formula; functional; remark; hole barrier [eV]
interface between W and ZrO2; r²SCAN with HSE06 band edges; "a learned potential made the glass; doubtful"; 3.86
interface between Hf3Pt and HfO2; r²SCAN with HSE06 band edges; "a learned potential made the glass; doubtful"; 4.47
interface between AuCu and ZrO2; r²SCAN with HSE06 band edges; "a learned potential made the glass; doubtful"; 3.47
ScSi(111) [Cmcm] contact on PbS(100) [Fm-3m]; r²SCAN+rVV10 with HSE06 band edges; this method failed a lab check: a barrier's change between two metals on one substrate; 0.848
interface between Mg3Ru and HfO2; r²SCAN with HSE06 band edges; "a learned potential made the glass; doubtful"; 4.65
interface between Ga3Zr and SiO2; r²SCAN with HSE06 band edges; "a learned potential made the glass; doubtful"; 5.06
Al0.5Ta0.5O1.45N0.36 on top of 4H-SiC; r²SCAN with hybrid band edges; a learned potential made the glass; 1.62
Si0.7Y0.3O1.59N0.18 on top of GaN; r²SCAN with hybrid band edges; a learned potential made the glass; 0.924
amorphous Si0.8B0.2O1.38N0.35 on GaN; r²SCAN with hybrid band edges; a learned potential made the glass; 1.18
ZrSiS(001) [P4/nmm] contact on Ge4As2Te7(0001) [R-3m]; r²SCAN+rVV10 with HSE06 band edges; this method failed a lab check: a barrier's change between two metals on one substrate; -0.0765
Ti3AlN(100) [Pm-3m] contact on Bi2Se3(0001) [R-3m]; r²SCAN+rVV10 with HSE06 band edges; this method failed a lab check: a barrier's change between two metals on one substrate; 0.550
interface between Ti3Cu and HfO2; r²SCAN with HSE06 band edges; "a learned potential made the glass; doubtful"; 4.33
interface between AgAu and SiO2; r²SCAN with HSE06 band edges; "a learned potential made the glass; doubtful"; 4.98
MnTi on amorphous HfO2; r²SCAN with HSE06 band edges; "a learned potential made the glass; doubtful"; 4.30
PdSi(011) [Pnma] contact on Bi2Se3(0001) [R-3m]; r²SCAN+rVV10 with HSE06 band edges; this method failed a lab check: a barrier's change between two metals on one substrate; 1.05
Nb0.7Zr0.3O2.35 on top of 4H-SiC; r²SCAN with hybrid band edges; a learned potential made the glass; 2.26
RuTi on amorphous HfO2; r²SCAN with HSE06 band edges; "a learned potential made the glass; doubtful"; 4.02
interface between Ir3Ti and Al2O3; r²SCAN with HSE06 band edges; "a learned potential made the glass; doubtful"; 3.71
Ho0.7Si0.3O1.65 on top of 4H-SiC; r²SCAN with hybrid band edges; "a learned potential made the glass; 4f levels left out"; 2.19
MgZrO3 on top of 4H-SiC; r²SCAN with hybrid band edges; a learned potential made the glass; 2.37